- YGe in Cmcm: r²SCAN density ρ 5.46 g/cc, decomposition energy (negative if stable) 60 meV per atom, E_coh 4.92 eV per atom, D(E_F) 0.35 per eV per atom
- ScZr₂Ru₄Bi in No. 139: r2SCAN+rVV10 net magnetic moment μ 0.00 μ_B/atom
- WO3 in Pnma: r²SCAN ion-clamped dielectric constant (r²SCAN) 5.19 [experiment: WO3 (P21/c): electronic permittivity = 5 (300 K)]
- Rh₃Pt₂Ge in No. 156: r2SCAN+rVV10 density ρ 15.01 g/cc, decomposition energy (negative if stable) 105 meV per atom, E_coh 5.75 eV per atom, D(E_F) 0.92 per eV per atom
- Mn₃Sb in No. 194: r²SCAN maximum local moment m_max 3.79 Bohr magnetons, net magnetization 0.00 T, magnitude of the spin polarisation P at the Fermi energy 0.00 %, energy by which FM order is favored over the best competing order -25 meV per magnetic atom
- PbMg₂O₄ in No. 91, element: O: r²SCAN E_f(V_O) at the surface 1.04 eV
- silicon carbide (SiC) in No. 36: DD-RSH-CAM computed energy gap 3.84 eV [experiment: SiC (phase not stated): band gap = 3.0 eV (indirect, at low temperature)]
- Gd₃Be₂AlO₈ in No. 14: HSE computed minimum vertical gap between the valence and conduction bands 6.06 eV
- chalcopyrite CdGeAs2 in I-42d: r2SCAN+rVV10 formation energy -0.13 eV per atom [experiment: formation enthalpy = -64.8 kJ/mol]
- Nb2Mo7C6O2N2 in P63/mmc, (10-13) surface: r²SCAN (remark: perhaps lowered by a distortion) E_surf 3.07 J m-2
- Li₃Zn₄SbS₈ in No. 81: r²SCAN density ρ 3.34 g/cc, decomposition energy (negative if stable) 49 meV per atom, E_coh 3.24 eV per atom
- CaPbLaOF₅ in No. 156: PBE0 formation energy -3.49 eV per atom
- aluminum phosphide (AlP) in No. 55: r2SCAN+rVV10 V/N 20.8 Å^3/atom
- Nb5WOs2 in P3121: r²SCAN formation energy -0.27 eV per atom
- Zn2Ga2S5 in P1, (32-2) surface: r²SCAN E_surf 0.61 J m-2
- TmTe2 in Pnnm: r²SCAN formation energy -1.31 eV per atom
- Zr₇N₁₀ in No. 12: r²SCAN (remark: the magnetic order is undecided) net magnetic moment μ 0.00 μ_B/atom
- (001)-oriented Zr₂RuPd₂Bi₂ surface in No. 139: r²SCAN E_surf 0.11 J m-2
- hexagonal YGaO₃ in No. 185: r²SCAN ion-clamped dielectric constant (r²SCAN) 3.90
- Cd₅(SH)₂S₃BrCl in No. 8: HSE06+D3 computed energy gap 2.65 eV
- Co15IrPt56 in Cm: r²SCAN V/N 14.6 Å^3/atom
- InReO5 in I-4: r²SCAN computed minimum vertical gap between the valence and conduction bands 2.20 eV
- Sn₄NbO₆ in No. 18: r²SCAN formation energy -1.73 eV per atom
- SmNiO3 in R-3: HSE formation energy -2.35 eV per atom
- InZrF₇ in No. 14: r²SCAN density ρ 4.53 g/cc, decomposition energy (negative if stable) 13 meV per atom, E_coh 5.07 eV per atom
- (001)-oriented HfGa₂ surface in No. 141: r²SCAN E_vac − E_F 3.96 eV
- dimorphite (As4S3) in Pnma: G0W0@r2SCAN (with r2SCAN's spin-orbit coupling added) smallest direct bandgap in single-shot GW (G₀W₀) with spin–orbit effects 3.25 eV, computed G0W0+SOC direct–fundamental gap difference 0.00 eV
- In6Al29P36H3 in P3m1: the study of doping limits (r2SCAN, against HSE06's band edges) VBM-referenced Fermi energy at the hole-doping limit 1.18 eV, E_C − E_F at the n-type doping limit 0.77 eV, doping limit (lesser of n-type and p-type) 0.77 eV
- Ni2PtGa in Cmcm: r²SCAN (remark: the magnetic order is undecided) net magnetic moment μ 0.00 μ_B/atom
- TiWN₂ in No. 194: r²SCAN V/N 9.8 Å^3/atom
- (110)-oriented Al₂VO₄ surface in No. 74: r²SCAN (remark: may be polar) E_surf 1.60 J m-2
- KSr₂YPtZn₃ in No. 156: r²SCAN computed energy gap 0.00 eV